Compound, Space group, System, Theory, DOS near EF (about ±0.4 eV) [states/eV per atom]
Hf3Ti2MoN6 (hafnium titanium molybdenum nitride), Pm, (010) in-plane biaxial strain of -2.4%, LDA, 0.396